compound; symmetry; case; theory; remark; isotropic ¹⁷⁷Hf hyperfine coupling a [MHz]; axial ¹⁷⁷Hf hyperfine coupling b (A∥ = a + 2b) [MHz]
monoclinic HfO2; P21/c; Ag on Hf's site, charge -2, spin 1/2, about C1 symmetry, nucleus: Hf with 7 O at 1.99 to 2.27 Å, 3.7 Å from the atom with the most spin; PBEsol on HSE06 geometries; "hardly checked against measurements for such a metal; the isotropic part lacks core polarization"; 14.9; 1.33